Simulation summary

Task: estimate the r²SCAN-D4//PBE0-D3(BJ) result for the gas-phase reaction ZrCl(OMe)3 → ZrCl(OMe)2 + OMe (remark: not checked against measurements).
Answer: DH_298 (bond dissociation enthalpy) 451.1 kJ mol⁻¹

Task: estimate the ωB97M-V//PBE0-D3(BJ) result for the gas-phase reaction SbCl2(SMe) → SbCl2 + SMe (remark: not checked against measurements).
Answer: DH_298 (bond dissociation enthalpy) 241.4 kJ mol⁻¹, free energy change ΔG for the reaction at 298 K, 1 bar 192 kJ mol⁻¹, free energy change ΔG for the reaction at 500 K, 1 bar 157 kJ mol⁻¹ and free energy change ΔG for the reaction at 700 K, 1 bar 123 kJ mol⁻¹

Task: estimate the PBE0-D3(BJ) result for the gas-phase reaction PF3 → PF2 + F.
Answer: DH_298 (bond dissociation enthalpy) 527.4 kJ mol⁻¹ and ΔS(298 K, 1 bar) for the reaction 148 J/(mol K)

Task: estimate the r²SCAN-D4//PBE0-D3(BJ) result for the gas-phase reaction Se(SMe)2 → Se(SMe) + SMe (remark: not checked against measurements).
Answer: DH_298 (bond dissociation enthalpy) 197.9 kJ mol⁻¹

Q: What does PBE0-D3(BJ) give for the gas-phase reaction Si(OMe)3(OiPr) → Si(OMe)3 + OiPr (remark: not checked against measurements)?
A: The DH_298 (bond dissociation enthalpy) is 497.9 kJ mol⁻¹ and the ΔS(298 K, 1 bar) for the reaction is 195 J/(mol K).

Task: estimate the r²SCAN-D4//PBE0-D3(BJ) result for the gas-phase reaction WOBr4 → WOBr3 + Br.
Answer: DH_298 (bond dissociation enthalpy) 225.9 kJ mol⁻¹

Q: What does r²SCAN-D4//PBE0-D3(BJ) give for the gas-phase reaction TaCl5(AsH3) → TaCl5 + AsH3 (remark: not checked against measurements)?
A: The DH_298 (bond dissociation enthalpy) is 39.3 kJ mol⁻¹.

Q: What does ωB97M(2)//PBE0-D3(BJ) give for the gas-phase reaction Zr(NMe2)3(OtBu) → Zr(NMe2)2(OtBu) + NMe2 (remark: not checked against measurements)?
A: The DH_298 (bond dissociation enthalpy) is 369.5 kJ mol⁻¹.

Q: What does ωB97M-V//PBE0-D3(BJ) in PySCF give for the gas-phase reaction Ru(EtCp)Et(CO)2 → RuEt(CO)2 + EtCp (remark: not checked against measurements; unsure, as CCSD(T) disagrees)?
A: The DH_298 (bond dissociation enthalpy) is 368.6 kJ mol⁻¹.

Task: estimate the r²SCAN-D4//PBE0-D3(BJ) result for the gas-phase reaction Ti(NMe2)3(dmae) → Ti(NMe2)3 + dmae (dmae: 2-dimethylaminoethoxo) (remark: not checked against measurements).
Answer: DH_298 (bond dissociation enthalpy) 417.6 kJ mol⁻¹

Q: What does CCSD(T)//PBE0-D3(BJ) give for the gas-phase reaction Ge(NH2)4 → Ge(NH2)3 + NH2 (remark: not checked against measurements)?
A: The DH_298 (bond dissociation enthalpy) is 375.2 kJ mol⁻¹.

Task: estimate the ωB97M(2)//PBE0-D3(BJ) result for the gas-phase reaction Zn(acac)2(NH2Me) → Zn(acac)2 + MeNH2 (acac: acetylacetonato) (remark: not checked against measurements).
Answer: DH_298 (bond dissociation enthalpy) 46.4 kJ mol⁻¹